{"compound": "C segregated to the Σ3 (112)[1-10] coherent twin STGB in body-centred cubic Mo", "system": "interstitial, 2.74 solute atoms per nm²", "method": "DFT (r2SCAN)", "closest C-Mo approach [Å]": 2.05, "q_Bader(C solute) [e]": -1.57, "normal expansion relative to the clean grain boundary [Å]": 0.14}